BiO6SnY in I4mm, #107; r²SCAN+rVV10; net spin moment: 0.00 μ_B/atom
Ni2SiTe4 in I4/mmm, #139; r²SCAN+rVV10; net spin moment: 0.00 μ_B/atom